Calculated properties

formula & symmetry & system & functional & remark & result \\
\hline
RhAl (rhodium aluminide) & Pm-3m & freestanding 1.84-nm-diameter nanowire oriented along the [100] direction, 60 atoms per repeat, as Al30Rh30 & PBEsol on rescaled r2SCAN geometries & not checked against measurements & excess energy over the bulk crystal (0 K) 0.430 eV/atom; excess energy per nominal surface area (0 K) 2.41 J/m² \\
bare AlN(10-10) & - & surface Al atom (bonded to 3 N, and to Cl of the adsorbate; level with the adsorbate-free surface's top heavy atom; Al-N 1.85 to 1.91 Å, Al-adsorbate Cl 2.34 Å; one of 2 alike) beside reacted AlCl3 (split into AlCl2 (on Al and N) and Cl (on Al)), coverage 1.08 per nm² & r2SCAN ΔSCF on r2SCAN+rVV10 geometries & its lab check passed, but had no case like this; other products may be lower & core-level Al 2p3/2 binding-energy shift (relative to the substrate's own line) 1.25 eV; initial-state part of the Al 2p3/2 shift (relative to the substrate's own line) 1.14 eV; final-state (screening) part of the Al 2p3/2 shift (relative to the substrate's own line) 0.11 eV \\